Relaxed structures from a DFT study of Ga on Si's site next to interstitial O in SiC (P63mc)

They can include metastable forms and reference structures, such as a clean host or a free molecule. Learned potentials proposed many of the starting structures, and made any amorphous part.

A periodic cell (C200GaOSi199, net moment 1 μB), relaxed in DD-r2SCAN (15.1% exact exchange):
401
Lattice="15.3472 0 0 -7.6736 13.2911 0 0 0 20.0951" pbc="T T T"
Si 9.209 0.002 -0.001
Si 12.276 0.002 -0.001
Si 10.743 2.659 -0.001
Si -3.07 5.316 0.001
Si 9.208 5.316 0.001
Si -1.536 7.974 -0.001
Si 1.534 7.976 0
Si 4.604 7.976 0
Si 7.673 7.974 -0.001
Si 10.743 7.972 0
Si 0.001 10.634 -0.002
Si 3.069 10.634 0.002
Si 6.137 10.634 -0.002
C -0.004 0.006 1.875
C 3.069 0.011 1.871
C 6.142 0.006 1.875
C 9.209 0.004 1.883
C 12.276 0.004 1.883
C -1.537 2.663 1.881
C 1.528 2.67 1.866
C 4.61 2.67 1.866
C 7.675 2.663 1.881
C 10.743 2.662 1.884
C -3.071 5.32 1.885
C -0.003 5.323 1.88
C 3.069 5.324 1.877
C 6.141 5.323 1.88
C 9.209 5.32 1.885
C -4.605 7.976 1.882
C -1.536 7.977 1.882
C 1.534 7.98 1.883
C 4.604 7.98 1.883
C 7.674 7.977 1.882
C -6.14 10.636 1.876
C -3.069 10.636 1.876
C 0.001 10.637 1.881
C 3.069 10.637 1.885
C 6.137 10.637 1.881
Si -0.001 1.779 2.503
Si 3.069 1.797 2.477
Si 6.139 1.779 2.503
Si 9.208 1.776 2.511
Si 12.277 1.776 2.511
Si -1.536 4.435 2.511
Si 1.533 4.442 2.502
Si 4.605 4.442 2.502
Si 7.673 4.435 2.511
Si 10.743 4.433 2.513
Si -3.07 7.092 2.512
Si -0.001 7.094 2.51
Si 3.069 7.095 2.51
Si 6.139 7.094 2.51
Si 9.208 7.092 2.512
Si -4.605 9.749 2.5
Si -1.532 9.75 2.502
Si 7.67 9.75 2.502
Si 1.534 9.752 2.512
Si 4.604 9.752 2.512
Si -6.143 12.412 2.491
Si -3.066 12.412 2.491
Si 0.001 12.41 2.507
Si 3.069 12.409 2.512
Si 6.137 12.41 2.507
C 3.069 1.823 4.346
C 0 1.781 4.393
C 6.137 1.781 4.393
C 9.207 1.777 4.401
C 12.278 1.777 4.401
C -1.535 4.437 4.401
C 7.673 4.437 4.401
C 10.743 4.435 4.404
C 1.532 4.452 4.388
C 4.606 4.452 4.388
C -3.071 7.095 4.404
C -0.002 7.1 4.4
C 3.069 7.101 4.399
C 6.14 7.1 4.4
C 9.209 7.095 4.404
C -4.605 9.75 4.389
C -1.53 9.751 4.391
C 1.534 9.755 4.403
C 4.604 9.755 4.403
C 7.667 9.751 4.391
C -6.14 12.417 4.375
C -3.069 12.417 4.375
C 0.001 12.41 4.396
C 3.069 12.411 4.401
C 6.137 12.41 4.396
Si 3.069 0.064 4.93
Si -0.002 0.007 5.01
Si 6.14 0.007 5.01
Si 9.208 0.005 5.021
Si 12.277 0.005 5.021
Si -1.535 2.664 5.021
Si 1.533 2.684 5.001
Si 4.605 2.684 5.001
Si 7.672 2.664 5.021
Si 10.743 2.662 5.023
Si -3.07 5.321 5.024
Si -0.002 5.329 5.018
Si 3.069 5.33 5.016
Si 6.14 5.329 5.018
Si 9.208 5.321 5.024
Si -4.605 7.98 5.025
Si -1.536 7.982 5.022
Si 1.533 7.984 5.022
Si 4.604 7.984 5.022
Si 7.674 7.982 5.022
Si -3.06 10.636 4.983
Si 0 10.641 5.023
Si 3.069 10.64 5.024
Si 6.138 10.641 5.023
Si 9.198 10.636 4.983
C 3.069 0.108 6.767
C -0.003 0.004 6.892
C 6.141 0.004 6.892
C 9.208 0.003 6.905
C 12.277 0.003 6.905
C -1.535 2.663 6.905
C 1.53 2.694 6.878
C 4.608 2.694 6.878
C 7.672 2.663 6.905
C 10.743 2.66 6.907
C -3.07 5.321 6.909
C -0.004 5.333 6.901
C 3.069 5.333 6.9
C 6.142 5.333 6.901
C 9.208 5.321 6.909
C -4.605 7.981 6.916
C -1.54 7.988 6.907
C 1.533 7.984 6.907
C 4.605 7.984 6.907
C 7.678 7.988 6.907
C -6.133 10.644 6.878
C -3.076 10.644 6.878
C -0.009 10.64 6.91
C 3.069 10.638 6.909
C 6.147 10.64 6.91
Si -4.605 11.622 7.218
Si 1.518 0.927 7.499
Si 4.62 0.927 7.499
Si 7.674 0.889 7.535
Si 10.743 0.887 7.536
Si 13.811 0.889 7.535
Si 9.208 3.546 7.536
Si 12.277 3.546 7.536
Si -0.004 3.562 7.528
Si 3.069 3.561 7.522
Si 6.142 3.562 7.528
Si -1.537 6.21 7.536
Si 1.533 6.212 7.533
Si 4.605 6.212 7.533
Si 7.674 6.21 7.536
Si 10.743 6.202 7.54
Si -3.075 8.868 7.543
Si -0.002 8.867 7.538
Si 3.069 8.866 7.536
Si 6.14 8.867 7.538
Si 9.213 8.868 7.543
Si -1.548 11.529 7.536
Si 1.531 11.523 7.537
Si 4.606 11.523 7.537
Si 7.686 11.529 7.536
O -4.605 12.066 8.799
C 7.688 0.878 9.425
C 10.743 0.881 9.426
C 13.797 0.878 9.425
C 1.421 0.977 9.361
C 4.717 0.977 9.361
C 9.21 3.537 9.425
C 12.275 3.537 9.425
C -0.019 3.573 9.419
C 3.069 3.553 9.416
C 6.157 3.573 9.419
C -1.531 6.188 9.426
C 1.534 6.206 9.425
C 4.604 6.206 9.425
C 7.669 6.188 9.426
C 10.743 6.186 9.43
C -3.04 8.797 9.439
C 9.178 8.797 9.439
C 0.002 8.857 9.43
C 3.069 8.861 9.427
C 6.136 8.857 9.43
C -1.553 11.509 9.436
C 1.533 11.516 9.428
C 4.605 11.516 9.428
C 7.691 11.509 9.436
C -4.605 11.117 9.766
Si 0.001 0.012 10.039
Si 6.137 0.012 10.039
Si 1.505 2.691 10.029
Si 4.633 2.691 10.029
Si 7.674 2.654 10.043
Si 10.743 2.652 10.046
Si 13.811 2.654 10.043
Si -0.001 5.32 10.048
Si 3.069 5.318 10.043
Si 6.139 5.32 10.048
Si 9.205 5.305 10.049
Si 12.28 5.305 10.049
Si 1.538 7.973 10.05
Si 4.6 7.973 10.05
Si 3.069 10.63 10.049
Si 1.538 13.289 10.048
Si 4.6 13.289 10.048
Ga 3.069 0.278 10.096
Si -1.512 7.937 10.057
Si 7.65 7.937 10.057
Si 10.743 7.947 10.059
Si 0.004 10.628 10.054
Si 6.134 10.628 10.054
Si -2.954 10.504 10.173
Si 9.092 10.504 10.173
C 1.537 2.648 11.925
C 4.601 2.648 11.925
C 7.671 2.65 11.929
C 13.814 2.65 11.929
C 10.743 2.651 11.931
C 0.004 5.307 11.933
C 3.069 5.31 11.93
C 6.134 5.307 11.933
C 9.206 5.306 11.933
C 12.279 5.306 11.933
C -1.524 7.956 11.945
C 1.536 7.968 11.935
C 4.602 7.968 11.935
C 7.662 7.956 11.945
C 10.743 7.959 11.943
C 0.002 10.622 11.941
C 3.069 10.628 11.933
C 6.135 10.622 11.941
C -1.54 13.281 11.93
C 1.534 13.284 11.933
C 4.604 13.284 11.933
C 7.678 13.281 11.93
C -3.033 10.584 12.022
C 9.171 10.584 12.022
C -4.605 13.255 12.031
Si 0.003 1.762 12.557
Si 3.069 1.76 12.582
Si 6.134 1.762 12.557
Si 9.206 1.765 12.559
Si 12.279 1.765 12.559
Si -1.532 4.42 12.56
Si 1.537 4.419 12.559
Si 4.601 4.419 12.559
Si 7.67 4.42 12.56
Si 10.743 4.421 12.561
Si -3.065 7.075 12.569
Si 0.008 7.073 12.569
Si 3.069 7.08 12.562
Si 6.13 7.073 12.569
Si 9.202 7.075 12.569
Si -4.605 9.719 12.602
Si -1.506 9.716 12.612
Si 1.539 9.74 12.565
Si 4.599 9.74 12.565
Si 7.643 9.716 12.612
Si -6.147 12.385 12.585
Si -3.062 12.385 12.585
Si -0.002 12.399 12.562
Si 3.069 12.4 12.562
Si 6.14 12.399 12.562
C 9.207 1.766 14.449
C 12.278 1.766 14.449
C 0.001 1.764 14.45
C 3.069 1.77 14.466
C 6.137 1.764 14.45
C -1.534 4.423 14.45
C 1.535 4.423 14.45
C 4.603 4.423 14.45
C 7.672 4.423 14.45
C 10.743 4.424 14.451
C -3.068 7.081 14.459
C 0.004 7.078 14.457
C 3.069 7.082 14.452
C 6.134 7.078 14.457
C 9.205 7.081 14.459
C -4.605 9.734 14.48
C -1.519 9.729 14.486
C 1.537 9.74 14.455
C 4.6 9.74 14.455
C 7.657 9.729 14.486
C -6.148 12.39 14.473
C -3.061 12.39 14.473
C 0 12.397 14.453
C 3.069 12.399 14.452
C 6.137 12.397 14.453
Si 1.533 2.653 15.075
Si 4.605 2.653 15.075
Si 7.672 2.651 15.07
Si 10.743 2.652 15.07
Si 13.813 2.651 15.07
Si 0.002 5.307 15.073
Si 3.069 5.309 15.071
Si 6.136 5.307 15.073
Si 9.207 5.308 15.073
Si 12.278 5.308 15.073
Si -1.529 7.959 15.087
Si 1.537 7.968 15.075
Si 4.601 7.968 15.075
Si 7.667 7.959 15.087
Si 10.743 7.962 15.085
Si -3.063 10.621 15.089
Si 0.008 10.627 15.085
Si 3.069 10.628 15.075
Si 6.13 10.627 15.085
Si 9.201 10.621 15.089
Si -4.605 13.28 15.075
Si -1.533 13.284 15.078
Si 1.534 13.286 15.071
Si 4.603 13.286 15.071
Si 7.671 13.284 15.078
C 1.532 2.655 16.957
C 4.605 2.655 16.957
C 7.674 2.654 16.954
C 10.743 2.654 16.955
C 13.811 2.654 16.954
C 0 5.312 16.956
C 3.069 5.314 16.954
C 6.138 5.312 16.956
C 9.208 5.311 16.957
C 12.277 5.311 16.957
C -1.534 7.966 16.966
C 1.535 7.972 16.958
C 4.603 7.972 16.958
C 7.672 7.966 16.966
C 10.743 7.966 16.965
C -3.068 10.626 16.968
C 0.004 10.631 16.965
C 3.069 10.631 16.959
C 6.134 10.631 16.965
C 9.206 10.626 16.968
C -4.605 13.286 16.959
C -1.532 13.288 16.96
C 1.535 13.288 16.956
C 4.603 13.288 16.956
C 7.67 13.288 16.96
Si 1.533 0.883 17.582
Si 4.605 0.883 17.582
Si 7.675 0.884 17.584
Si 10.743 0.884 17.583
Si 13.81 0.884 17.584
Si -0.002 3.541 17.582
Si 3.069 3.542 17.581
Si 6.14 3.541 17.582
Si 9.208 3.54 17.583
Si 12.277 3.54 17.583
Si -1.535 6.196 17.588
Si 1.534 6.199 17.583
Si 4.604 6.199 17.583
Si 7.673 6.196 17.588
Si 10.743 6.195 17.587
Si -3.069 8.854 17.59
Si 0.001 8.857 17.588
Si 3.069 8.859 17.586
Si 6.137 8.857 17.588
Si 9.207 8.854 17.59
Si -4.605 11.515 17.587
Si -1.533 11.516 17.588
Si 1.536 11.518 17.588
Si 4.601 11.518 17.588
Si 7.671 11.516 17.588
C 1.533 0.888 19.47
C 4.605 0.888 19.47
C 7.676 0.888 19.473
C 10.743 0.887 19.473
C 13.809 0.888 19.473
C -0.004 3.547 19.469
C 3.069 3.547 19.469
C 6.142 3.547 19.469
C 9.209 3.544 19.473
C 12.276 3.544 19.473
C -1.537 6.201 19.475
C 1.533 6.204 19.473
C 4.605 6.204 19.473
C 7.675 6.201 19.475
C 10.743 6.2 19.476
C -3.07 8.859 19.477
C -0.001 8.861 19.476
C 3.069 8.862 19.476
C 6.138 8.861 19.476
C 9.208 8.859 19.477
C -4.605 11.519 19.474
C -1.534 11.52 19.475
C 1.536 11.521 19.476
C 4.602 11.521 19.476
C 7.672 11.52 19.475
Si -0.003 0.003 20.089
Si 3.069 0.003 20.086
Si 6.141 0.003 20.089
Si -1.537 2.66 20.093
Si 1.531 2.663 20.084
Si 4.607 2.663 20.084
Si 7.675 2.66 20.093
Si -0.002 5.318 20.093
Si 3.069 5.319 20.09
Si 6.14 5.318 20.093
Si -6.14 10.633 20.09
Si -3.069 10.633 20.09

A periodic cell (C200GaOSi199, charge -1), relaxed in DD-r2SCAN (15.1% exact exchange):
401
Lattice="15.3472 0 0 -7.6736 13.2911 0 0 0 20.0951" pbc="T T T"
Si 1.529 2.656 -0.001
Si 10.737 2.656 -0.001
Si 13.806 2.657 0.002
Si -0.005 5.317 -0.001
Si 9.203 5.314 0.014
Si 12.274 5.317 0
Si -1.537 7.974 0
Si 1.532 7.974 -0.001
Si 7.668 7.971 -0.001
Si 10.741 7.972 0
Si -3.072 10.629 -0.001
Si -0.002 10.632 -0.001
Si 3.066 10.631 -0.001
Si 6.134 10.63 0
Si 9.204 10.628 0.002
Si -4.609 13.288 -0.001
Si 4.599 13.289 0
Si 7.668 13.288 0.002
C 7.661 2.642 1.863
C 1.524 2.654 1.881
C 4.591 2.651 1.873
C 10.736 2.651 1.875
C 13.804 2.656 1.885
C -3.07 5.318 1.875
C -0.006 5.315 1.881
C 3.056 5.314 1.874
C 6.118 5.314 1.863
C 9.197 5.31 1.897
C -4.604 7.974 1.875
C -1.537 7.974 1.883
C 1.53 7.973 1.882
C 4.597 7.971 1.88
C 7.664 7.972 1.875
C -3.074 10.628 1.881
C -0.004 10.63 1.882
C 3.064 10.63 1.882
C 6.132 10.63 1.882
C 9.202 10.627 1.885
C -4.614 13.285 1.881
C -1.544 13.281 1.874
C 1.528 13.287 1.88
C 4.597 13.287 1.882
C 7.666 13.287 1.885
Si -0.011 1.769 2.514
Si 3.058 1.766 2.508
Si 6.125 1.761 2.502
Si 9.198 1.772 2.507
Si 12.267 1.769 2.515
Si -1.542 4.43 2.515
Si 1.525 4.427 2.508
Si 4.587 4.424 2.502
Si 7.64 4.411 2.507
Si 10.749 4.423 2.523
Si -3.075 7.086 2.511
Si -0.005 7.087 2.512
Si 3.064 7.084 2.509
Si 6.134 7.08 2.507
Si 9.205 7.097 2.523
Si -4.608 9.741 2.515
Si -1.539 9.744 2.512
Si 1.53 9.744 2.512
Si 4.598 9.742 2.511
Si 7.665 9.74 2.515
Si -6.148 12.397 2.514
Si -3.078 12.399 2.508
Si -0.007 12.403 2.509
Si 3.062 12.403 2.511
Si 6.13 12.4 2.513
C 7.534 4.35 4.343
C 6.098 1.734 4.384
C -0.015 1.766 4.404
C 3.045 1.759 4.396
C 9.193 1.771 4.396
C 12.273 1.754 4.403
C -1.524 4.431 4.405
C 1.519 4.422 4.395
C 4.551 4.414 4.384
C 10.83 4.384 4.377
C -3.066 7.091 4.401
C -0.001 7.087 4.404
C 3.061 7.083 4.4
C 6.13 7.076 4.396
C 9.211 7.188 4.377
C -1.537 9.747 4.404
C 1.53 9.744 4.403
C 4.596 9.741 4.401
C -4.599 9.756 4.405
C 7.655 9.752 4.403
C -6.152 12.396 4.404
C -3.085 12.396 4.395
C -0.009 12.401 4.4
C 3.06 12.401 4.401
C 6.128 12.399 4.402
Si 9.198 0.003 5.019
Si 4.578 2.644 5.01
Si 7.622 2.632 4.993
Si 1.518 2.651 5.019
Si 10.741 2.663 5.014
Si 13.797 2.658 5.024
Si -3.065 5.316 5.017
Si 0 5.312 5.019
Si 3.044 5.307 5.016
Si 6.09 5.286 4.993
Ga 9.166 5.292 4.982
Si -4.603 7.979 5.017
Si -1.535 7.975 5.025
Si 1.533 7.973 5.023
Si 4.602 7.965 5.019
Si 7.676 7.971 5.014
Si -3.074 10.635 5.019
Si -0.003 10.633 5.023
Si 3.065 10.631 5.021
Si 6.131 10.63 5.021
Si 9.2 10.62 5.024
Si -4.619 13.281 5.019
Si -1.556 13.274 5.016
Si 4.598 13.286 5.021
Si 7.661 13.284 5.023
C 1.513 2.649 6.905
C 4.563 2.635 6.898
C 7.574 2.55 6.878
C 10.717 2.668 6.906
C 13.79 2.665 6.913
C 8.804 5.083 6.889
C -2.998 5.341 6.914
C 0.02 5.312 6.905
C 3.026 5.307 6.902
C 5.995 5.284 6.878
C 7.669 7.947 6.906
C -4.547 8.025 6.914
C -1.515 7.986 6.918
C 1.539 7.976 6.91
C 4.595 7.97 6.906
C 0.002 10.636 6.91
C 3.069 10.633 6.907
C 6.133 10.627 6.907
C 9.202 10.61 6.913
C -3.064 10.653 6.905
C -4.624 13.278 6.905
C -1.565 13.259 6.902
C 1.526 13.286 6.906
C 4.596 13.29 6.907
C 7.661 13.284 6.908
Si 7.633 0.836 7.528
Si 1.522 0.879 7.533
Si 4.584 0.87 7.531
Si 10.736 0.891 7.532
Si 13.801 0.889 7.535
Si 9.08 3.399 7.511
Si -0.012 3.542 7.536
Si 3.045 3.536 7.531
Si 6.093 3.518 7.521
Si -1.469 6.208 7.544
Si 1.532 6.202 7.538
Si 4.54 6.193 7.528
Si 7.483 6.165 7.511
Si -3.032 8.916 7.544
Si 0.015 8.87 7.539
Si 3.072 8.863 7.534
Si 6.14 8.853 7.532
Si -4.613 11.51 7.536
Si -1.537 11.517 7.538
Si 1.538 11.521 7.534
Si 4.602 11.518 7.536
Si 7.67 11.508 7.535
Si 12.253 3.569 7.552
Si 9.217 8.828 7.552
Si 11.091 6.404 7.722
O 9.718 5.611 7.811
C 1.533 0.885 9.426
C 4.601 0.884 9.424
C 7.671 0.883 9.423
C 10.747 0.891 9.424
C 13.812 0.89 9.428
C 0.003 3.547 9.429
C 3.066 3.543 9.424
C 6.133 3.541 9.417
C 9.201 3.525 9.404
C 12.281 3.569 9.444
C -1.478 6.214 9.439
C 1.552 6.207 9.43
C 4.6 6.202 9.423
C 7.653 6.206 9.404
C -3.032 8.905 9.439
C 0.019 8.872 9.431
C 3.078 8.865 9.426
C 6.145 8.862 9.424
C 9.231 8.851 9.444
C -4.6 11.52 9.429
C -1.523 11.532 9.43
C 1.543 11.525 9.426
C 4.608 11.522 9.427
C 7.677 11.517 9.428
C 10.937 6.315 9.593
Si 9.281 5.359 9.909
Si -0.001 0 10.046
Si 3.068 0.001 10.047
Si 6.142 0.008 10.049
Si 9.21 0.007 10.043
Si 12.278 0.004 10.045
Si -1.535 2.664 10.05
Si 1.535 2.657 10.047
Si 4.603 2.658 10.042
Si 7.674 2.663 10.042
Si 10.737 2.669 10.041
Si 3.078 5.316 10.049
Si 6.143 5.315 10.042
Si 1.548 7.979 10.049
Si 4.611 7.973 10.043
Si 7.68 7.965 10.041
Si -6.134 10.63 10.05
Si 0.01 10.642 10.049
Si 3.075 10.636 10.046
Si 6.142 10.631 10.045
Si -2.986 5.333 10.123
Si 0.03 5.319 10.058
Si -4.549 8.04 10.123
Si -1.511 7.989 10.056
Si -3.053 10.659 10.058
C 0.002 0.001 11.931
C 3.071 0.003 11.933
C 6.142 0.008 11.934
C 9.212 0.005 11.929
C 12.281 0.004 11.931
C -1.528 2.66 11.937
C 1.538 2.659 11.933
C 4.606 2.66 11.929
C 7.677 2.663 11.927
C 10.747 2.664 11.928
C 0.015 5.316 11.943
C 3.077 5.316 11.934
C 6.144 5.317 11.927
C 9.231 5.33 11.877
C -1.523 7.982 11.941
C 1.543 7.978 11.934
C 4.61 7.976 11.929
C 7.681 7.976 11.928
C -6.134 10.639 11.937
C -3.062 10.647 11.943
C 0.006 10.639 11.934
C 3.074 10.636 11.931
C 6.143 10.634 11.931
C -3.03 5.313 11.985
C -4.587 8.011 11.985
Si 7.698 4.445 12.531
Si 10.748 4.442 12.548
Si 9.22 7.087 12.548
Si 0.003 1.772 12.561
Si 3.073 1.775 12.559
Si 6.144 1.78 12.558
Si 9.212 1.78 12.554
Si 12.28 1.778 12.558
Si -1.512 4.425 12.588
Si 1.546 4.43 12.565
Si 4.614 4.431 12.558
Si -3.055 7.097 12.581
Si 0.01 7.09 12.565
Si 3.077 7.089 12.559
Si 6.147 7.089 12.554
Si 4.609 9.748 12.558
Si 7.679 9.746 12.558
Si -4.598 9.769 12.588
Si -1.529 9.755 12.565
Si 1.54 9.75 12.56
Si -6.138 12.409 12.561
Si -3.064 12.415 12.565
Si 0.004 12.412 12.559
Si 3.072 12.409 12.558
Si 6.141 12.406 12.559
C 3.072 1.774 14.45
C 6.142 1.777 14.448
C 9.212 1.775 14.446
C 4.609 4.431 14.448
C 7.683 4.436 14.434
C 10.747 4.435 14.446
C 3.073 7.089 14.449
C 6.143 7.091 14.446
C 9.213 7.09 14.446
C 4.607 9.748 14.448
C 0.002 12.409 14.449
C 3.072 12.407 14.448
C 6.14 12.406 14.449
C 0.003 1.772 14.452
C 12.281 1.775 14.45
C -1.522 4.427 14.47
C 1.541 4.43 14.454
C -3.061 7.094 14.465
C 0.005 7.09 14.455
C 1.538 9.749 14.45
C 7.677 9.749 14.45
C -4.601 9.76 14.47
C -1.532 9.751 14.455
C -6.138 12.408 14.452
C -3.067 12.411 14.454
Si 0.001 0.001 15.072
Si 3.07 0.003 15.072
Si 6.142 0.005 15.07
Si 9.211 0.004 15.068
Si 12.279 0.002 15.07
Si -1.531 2.656 15.078
Si 1.537 2.658 15.072
Si 4.607 2.66 15.069
Si 7.678 2.665 15.063
Si 10.745 2.663 15.067
Si -3.065 5.317 15.074
Si 0.008 5.317 15.079
Si 3.075 5.317 15.07
Si 6.147 5.317 15.063
Si 9.213 5.32 15.066
Si -4.602 7.979 15.074
Si -1.529 7.978 15.078
Si 1.539 7.976 15.072
Si 4.608 7.976 15.068
Si 7.679 7.974 15.067
Si -6.139 10.638 15.078
Si -3.065 10.64 15.079
Si 0.003 10.637 15.072
Si 3.072 10.635 15.069
Si 6.141 10.634 15.07
C 7.674 2.66 16.948
C 6.141 5.317 16.948
C 3.068 0 16.956
C 6.139 0.001 16.953
C 9.209 0.001 16.951
C 12.278 0 16.954
C 15.346 -0.001 16.956
C 1.533 2.657 16.956
C 4.603 2.658 16.952
C 10.743 2.659 16.952
C 13.812 2.656 16.959
C -3.069 5.316 16.957
C 0.002 5.317 16.959
C 3.07 5.317 16.953
C 9.209 5.317 16.951
C -4.604 7.975 16.957
C -1.532 7.977 16.958
C 1.536 7.976 16.955
C 4.605 7.976 16.951
C 7.674 7.975 16.952
C -3.068 10.635 16.959
C 0.001 10.634 16.955
C 3.07 10.634 16.953
C 6.139 10.633 16.954
C 9.206 10.634 16.959
Si 1.533 0.885 17.585
Si 4.603 0.886 17.582
Si 7.674 0.887 17.578
Si 10.742 0.887 17.581
Si 13.811 0.885 17.587
Si -0.001 3.544 17.586
Si 3.068 3.544 17.582
Si 6.138 3.544 17.578
Si 9.208 3.546 17.583
Si 12.276 3.544 17.586
Si -1.535 6.203 17.585
Si 1.536 6.204 17.584
Si 4.605 6.203 17.578
Si 7.675 6.201 17.583
Si 10.741 6.202 17.586
Si -3.069 8.861 17.585
Si 0.001 8.862 17.585
Si 3.07 8.861 17.582
Si 6.139 8.86 17.581
Si 9.207 8.86 17.586
Si -4.605 11.519 17.586
Si -1.534 11.52 17.584
Si 1.535 11.52 17.582
Si 4.604 11.519 17.583
Si 7.672 11.519 17.587
C 1.53 0.884 19.473
C 4.599 0.882 19.47
C 7.67 0.881 19.464
C 10.74 0.884 19.469
C 13.809 0.884 19.475
C -0.005 3.543 19.474
C 3.063 3.543 19.47
C 6.133 3.541 19.465
C 9.204 3.543 19.471
C 12.274 3.543 19.473
C -1.537 6.203 19.471
C 1.53 6.203 19.471
C 4.597 6.202 19.464
C 7.67 6.2 19.471
C 10.738 6.2 19.474
C -3.071 8.859 19.471
C -0.001 8.86 19.473
C 3.067 8.86 19.471
C 6.135 8.859 19.469
C 9.205 8.858 19.473
C -4.608 11.516 19.474
C -1.537 11.516 19.471
C 1.532 11.517 19.471
C 4.601 11.517 19.472
C 7.67 11.517 19.475
Si 9.204 -0.001 20.092
Si 4.599 2.656 20.089
Si 7.668 2.652 20.087
Si 3.064 5.316 20.09
Si 6.131 5.316 20.087
Si 4.601 7.972 20.092
Si -1.538 13.287 20.09
